First-principles data

Compound	Space group	Case	measured	Functional	Result
Y2C2Sb	C2/m, #12	-	-	r2SCAN+rVV10	crystal density 5.43 g/cm3; E_compound − E_competing phases 108 meV/atom; atomization energy per atom 6.09 eV per atom; total density of states (TDOS) at E_F 0.26 per eV per atom
Cu3Ga2Al2	P4/mmm	-	-	DFT-r2SCAN	crystal density 6.51 g/cm3; E_compound − E_competing phases 48 meV/atom; atomization energy per atom 3.64 eV per atom; total density of states (TDOS) at E_F 0.27 per eV per atom
LiCa2Mn3O8	Pmc21	-	-	a learned potential, on a structure that the potential relaxed and DFT didn't	V_MLIP (MLIP-relaxed geometry, not DFT-relaxed) 10.10 A^3/atom; E_f (MLIP energy and geometry, not DFT-relaxed) -2.378 eV per atom; ΔE_MLIP vs. competing phases (MLIP-relaxed, not DFT-relaxed) 86 meV/atom
KSr3N6	P4/nmm, #129	-	-	r2SCAN+rVV10	formation enthalpy -0.61 eV per atom
SiN	Cmc21, #36	-	SiN (phase not stated): density = 3.17 g/cm³ (silicocyanogen, (Si2N2)x)	DFT-r2SCAN	crystal density 2.78 g/cm3; atomization energy per atom 5.71 eV per atom
Ir3Ge7 (321) surface	Im-3m, #229	-	-	DFT-r2SCAN	work function φ 4.63 eV
Na3NbSe4	Fdd2, #43	-	-	r2SCAN+rVV10	formation enthalpy -1.16 eV per atom
HfSi5N8	Cmc21, #36	-	-	DFT-HSE06	formation enthalpy -1.22 eV per atom
Sc5Ta3N10 (151) surface	C2/m, #12	-	-	DFT-r2SCAN	γ_surf 1.13 J/m²
Ca2Ir (111) surface	Fm-3m, #225	-	-	r2SCAN+rVV10	γ_surf 0.78 J/m²
Pb2BeSi2O7	P-421m, #113	-	-	DFT-r2SCAN	volume 13.0 A^3/atom
Mg2Cd2Te3Se	C2, #5	H_i defect	-	the study of a defect (r2SCAN+rVV10, against HSE06's band edges)	ΔH_f of the defect at E_F = E_VBM + E_g/2 in its most favorable growth limit 1.84 eV
K2BaO2	P-3m1, #164	-	-	DFT-HSE06	calculated min. direct gap 4.00 eV; calculated SOC-corrected band gap 3.61 eV
Sc2Mo3O12	Ia-3d, #230	-	-	DFT-HSE06	calculated min. direct gap 5.11 eV; calculated SOC-corrected band gap 5.05 eV
Ti5GeSb3	P63/mcm	interstitial O	-	DFT-PBEsol	binding energy for single-O insertion 1.93 eV; lattice volume expansion due to a single oxygen interstitial 13.1 Å3; O-induced change in net cell magnetic moment (one atom added) 0.00 Bohr magnetons
CaLu2HfSe6	Cmcm, #63	-	-	DFT-r2SCAN	formation enthalpy -1.96 eV per atom